amorphous In-Ga-Zn-O (In:Ga:Zn = 3:2:1), In atom (bonded to 6 O; 2.62 Å from the defect) at interstitial H (charge -1; as H on metal; nearest metals In at 1.8 Å, Ga at 1.9 Å, Ga at 2.3 Å, In at 2.6 Å and Ga at 3.7 Å) by LAK on r2SCAN geometries (remark: such values missed their lab check, which had only other elements; a learned potential made the glass; usually not the lowest form at this charge; includes a lasting rearrangement of the glass) -> ¹¹⁵In nuclear quadrupole coupling constant (C_Q) -77 MHz
amorphous In-Ga-Zn-O (In:Ga:Zn = 5:1:6), In atom (bonded to 5 O; 3.46 Å from the defect) at interstitial H (charge -1; as H on metal; nearest metals Zn at 1.6 Å, In at 2.0 Å, Zn at 2.4 Å, Zn at 2.6 Å and Zn at 3.2 Å) by HSE06 on r2SCAN geometries (remark: such values missed their lab check, which had only other elements; a learned potential made the glass; usually not the lowest form at this charge; includes a lasting rearrangement of the glass; the sign means little, as η is near 1) -> ¹¹⁵In nuclear quadrupole coupling constant (C_Q) -158 MHz
amorphous InGaO_x (In/Ga = 2/1), In atom (bonded to 6 O; 3.78 Å from the defect) at an O vacancy (charge 0; the missing O was bonded to 1 In and 2 Ga; nearest metals Ga at 1.7 Å, Ga at 2.0 Å, In at 2.4 Å, In at 2.9 Å and Ga at 3.7 Å) by LAK on r2SCAN geometries (remark: such values missed their lab check, which had only other elements; a learned potential made the glass; it may ionize in a larger cell) -> ¹¹⁵In nuclear quadrupole coupling constant (C_Q) 216 MHz
amorphous InZnO_x (In/Zn = 2/1), In atom (bonded to 6 O; 3.60 Å from the defect) at interstitial H (charge -1; as a hydroxyl; nearest metals Zn at 2.3 Å, Zn at 2.4 Å, Zn at 2.7 Å, In at 2.7 Å and In at 3.0 Å) by HSE06 on r2SCAN geometries (remark: such values missed their lab check, which had only other elements; a learned potential made the glass; it may ionize in a larger cell; metals trap two of the electrons, and in HSE06 such forms are almost never as stable as charge +1) -> ¹¹⁵In nuclear quadrupole coupling constant (C_Q) 224 MHz